Task: estimate the HSE06 result for the Na_i defect in cubic BN.
Answer: shortest Na–B bond length, q = 0 1.79 Å